With r2SCAN, we obtain for the C-O pair (C_i–O_i) in 4H-SiC (4H polytype, charge 0, C1 symmetry, atom: the defect's O, with 1 C and 2 Si as neighbours) an on-site force constant along the stiffest axis (all other atoms fixed) of 51.8 eV/Å², an on-site force constant along the intermediate principal axis (all other atoms fixed) of 26.8 eV/Å² and an on-site IFC (softest axis, other atoms fixed) of 5.69 eV/Å².

Calculations on the gas-phase dissociative ionization e⁻ + TaCl4(acac) → TaCl3(acac) + Cl⁺ + 2 e⁻ (acac: acetylacetonato) with r²SCAN-D4//ωB97X-D3(BJ) (remark: not checked against measurements) yield a thermochemical threshold E_th(0 K) of 16.69 eV.

Calculations on the gas-phase dissociative electron attachment e⁻ + Co(MeCp) → Co⁻ + MeCp with r²SCAN-D4//ωB97X-D3(BJ) (remark: not checked against measurements) yield a thermochemical threshold E_th(0 K) of 1.80 eV.

With r2SCAN, we obtain for an In substitutional in cubic W (Im-3m, #229) a relaxation volume in a 216-site supercell of 3.5 Å³, a d_min(defect–W) of 2.81 Å and a Bader net charge of the indium atom forming the defect of 0.11 e.

With r²SCAN + defect scattering theory, we obtain for RhSi (Pnma) (remark: not checked against measurements; this defect holds the excess only above a site fraction of about 4e-11 at 400 °C; only the initial slope, as a whole at.% may add far less) a residual resistivity per at.% excess Si in the dilute limit, with Si_Rh antisite defects of 162 μΩ·cm.

Calculations on the reaction 1/2 S2(g) → S(surface) on Al(111) + 10.9 S/nm² (adsorbed on the bare surface) (0.83 nm² cell) with rev-vdW-DF2//r²SCAN+rVV10 (remark: r2SCAN+rVV10 missed its lab check; a rebuilt layer, which a real surface needn't reach) yield a mean differential reaction energy over the range from zero to this coverage of -2.55 eV and a coverage-averaged reaction energy, 7.3 nm⁻² → this coverage of -2.65 eV.

Calculations on the 180° wall between polar domains on the (31-40) plane of wurtzite GaN (an IDB* with a kink every 3½ cells, whose step moves those kinks, at +2% biaxial strain across the polar axis) with r²SCAN+rVV10 yield a mean Ga bond length in the bulk-like region of a domain of 1.964 Å, an average bond length of Ga at the domain wall of 1.960 Å and an average bond distance around Ga in the transition state of domain-wall migration of 1.965 Å.

With rev-vdW-DF2, we obtain for the reaction Ti(N(CH3)2)2(NH3)Cl* → Ti(N(CH3)2)2(HCl)(NH2)* on N/Ti-terminated TiN(100) (remark: this method missed its lab check) an E_TS − E_IS, with the adsorbed reactant as initial state of 1.64 eV.

With r²SCAN-D4//ωB97X-D3(BJ), we obtain for the dissociative attachment process e + CH2Br2 → H + CHBr2⁻ in the gas phase (remark: not checked against measurements) a thermochemical threshold E_th(0 K) of 2.33 eV.

With HSE06 on r²SCAN+rVV10 geometries, we obtain for Y dopant on the Hf site at the 180° (010) domain wall in orthorhombic Pca2_1 Hf0.5Zr0.5O2 (with the tetragonal pattern kept and the polar layers in register, cations ordered in planes that alternate along c, at +1% biaxial strain across the polar axis, charge -1, defect at (0, 0, 0) of the non-polar parent's cell, one defect per 53 Å² of wall, wall moving with oxygen staying in its cation tetrahedron) (remark: not checked against measurements) a ΔE‡ for motion of the undefected domain wall, same area of wall of 0.206 eV.

Calculations on the bond-breaking step that turns adsorbed CH3CHNCH3 into adsorbed CH3CNCH3 plus hydrogen adatom on Al/Sc-terminated Al3Sc(111) with optB88-vdW//rev-vdW-DF2 (remark: not checked against measurements) yield a reaction energy E_rxn, non-interacting separate adsorbates of -0.05 eV.

Calculations on dissociative ionization of gas-phase InH2Br by electron impact to give InH2⁺ + Br + 2e⁻ with B2GP-PLYP-D3(BJ)//ωB97X-D3(BJ) (remark: not checked against measurements) yield a thermochemical threshold E_th(0 K) of 10.33 eV.

With rev-vdW-DF2, we obtain for Fe_ad on free-standing ML phosphorene a preferred charge state when the Fermi level lies at the middle of the band gap of 0.00 e.

With r²SCAN on r²SCAN+rVV10 geometries, we obtain for a surface Mo atom (bonded to H, O and 10 Mo, and to As of the adsorbate; 1.1 Å below the adsorbate-free surface's top heavy atom; one of 2 alike) beside reacted AsH3 (split into AsH (on Mo) and 2 × H (on Mo)) on Mo(110) slab with a p(2×1) array of O adatoms in threefold-coordinated hollows (½ monolayer) (coverage 0.89 per nm²) (remark: other products may be lower) a ground-state partial charge on Mo from Bader analysis of 0.59 e and a final-state partial charge on Mo from Bader analysis, including the charge of the core hole of 0.11 e.

With r²SCAN on HSE06 geometries, we obtain for the As-H pair (As_Si–H_i) in α-quartz SiO2 (charge +1, spin 1/2, about C1 symmetry, nucleus: O with 1 Si at 1.66 Å and 1 As at 1.71 Å, 1.71 Å from the atom with the most spin) (remark: this charge is never the stable one) a ¹⁷O C_Q of -7.79 MHz and a spin density integrated over the atom's Voronoi cell of 0.106 electrons.

With DD-PBE0 on r²SCAN geometries, we obtain for interstitial Na in amorphous Nb2O5 (Fermi level at mid-gap) (remark: not checked against measurements; a learned potential made the glass) a charge state with the lowest formation energy of 1 e.